DFT results

PtSn2 on CdZnTe2(001) by r²SCAN with HSE06 band edges (remark: this method failed its lab check) => electron Schottky barrier 0.67 eV, hole Schottky barrier 0.81 eV
rock salt-structured NaF(001) with an Au(001) overlayer by r²SCAN+rVV10 => interfacial distance 2.99 Å
Pnma NdGaO3(100) on F-43m AlP(110) by r²SCAN+rVV10 => work per unit area to separate the interface into two free surfaces 2.10 J/m2, shortest interfacial contact distance 1.82 Å, interfacial dipole energy -1.79 eV
Ag2GeO3(001) with a NbC(100) overlayer by r²SCAN+rVV10 => shortest interfacial contact distance 2.02 Å, interfacial dipole energy -1.95 eV
amorphous HfO2–BaTc interface by r²SCAN with HSE06 band edges (remark: a learned potential made the glass; doubtful) => hole Schottky barrier 4.606 eV
LiCl(100) with a Ni3B(011) overlayer by r²SCAN+rVV10 (remark: this method failed a lab check: work of separation) => work per unit area to separate the interface into two free surfaces 0.67 J/m2
amorphous Ge0.9Zr0.1O2/4H-SiC interface by r²SCAN (remark: a learned potential made the glass) => insulator density 3.614 g/cm3, high-frequency dielectric constant of the insulator 2.650
amorphous HfO2–crystalline AlV interface, interfacial oxygen 4.5 nm⁻² by r²SCAN (remark: a learned potential made the glass; this method failed its lab check) => gate electrode EWF 3.981 eV
Hf5Si3(0001) with a TiSe(10-10) overlayer by r²SCAN+rVV10 => work per unit area to separate the interface into two free surfaces 2.44 J/m2, shortest interfacial contact distance 2.55 Å, work function difference (TiSe minus Hf5Si3) 0.80 eV
Ag2O3(110)/SrV2O6(101) interface by r²SCAN+rVV10 with HSE06 band edges => Ev(Ag2O3) - Ev(SrV2O6) 0.54 eV, Ec(Ag2O3) - Ec(SrV2O6) -1.97 eV
amorphous HfO2–crystalline Nb3HfN4 interface, interfacial oxygen 7 nm⁻² by r²SCAN (remark: a learned potential made the glass) => vacuum work function of the electrode cleaved from the insulator 6.103 eV
AlAs(110) with a V2AlC(0001) overlayer by r²SCAN+rVV10 with HSE06 band edges (remark: this method failed a lab check: a barrier's change between two metals on one substrate) => electron Schottky barrier 0.53 eV, hole Schottky barrier 1.45 eV
amorphous Al2O3–Hf3Ta interface by r²SCAN with HSE06 band edges (remark: a learned potential made the glass; doubtful) => hole Schottky barrier 4.783 eV
Al0.875Ga0.125N/Al0.6875Ga0.3125N on AlN(0001) by HSE06 with spin–orbit coupling (remark: this method failed a lab check: barrier for holes) => Ev(Al0.875Ga0.125N) - Ev(Al0.6875Ga0.3125N) -0.217 eV
C in place of Si at the interface of Er3Si5(0001) on Si(111), 1.3×10¹⁴ per cm² by r²SCAN (remark: another sort of site lies lower; an idealized interface; this method failed its lab check) => site energy when replacing silicon in the interior of Er3Si5, with the main interface site taken as zero 0.60 eV, ΔE (main interface site → interstitial site in bulk Er3Si5) -0.06 eV
rhombohedral Al2O3(0001) with an Y2C(0001) overlayer by r²SCAN+rVV10 with HSE06 band edges (remark: this method failed a lab check: a barrier's change between two metals on one substrate) => electron Schottky barrier 2.68 eV, hole Schottky barrier 5.51 eV